{"formula": "amorphous Ga-Zn-O with Ga:Zn = 5:1", "case": "O atom (bonded to 3 Ga and 1 Zn; 2.40 Å from the defect) at an O vacancy (charge +2; the missing O was bonded to 2 Ga and 1 Zn; nearest metals Ga at 2.0 Å, Ga at 2.1 Å, Zn at 2.5 Å, Ga at 3.6 Å and Zn at 3.7 Å)", "xc": "DFT (r2SCAN)", "remark": "not checked against measurements; a learned potential made the glass; without the cell's charged background, about 0.2 eV higher per unit of positive charge; with the core hole its sign may differ", "initial-state O 1s binding-energy shift (relative to its element's mean in the defect-free film) [eV]": 1.62, "initial-state O 1s binding-energy shift (relative to the same atom without the defect) [eV]": 1.00}
{"formula": "CH2NH(ads) → CH2N(ads) + H(ads) on Al/Cu-terminated θ-CuAl2(101)", "xc": "rev-vdW-DF2", "N-H distance in the transition state (breaking bond) [Å]": 1.55, "magnitude of the transition state's imaginary frequency (rigid slab) [cm-1]": 1103, "net Bader charge on the adsorbate in the transition state [e]": -2.14, "zero-point correction to the forward barrier [eV]": -0.22}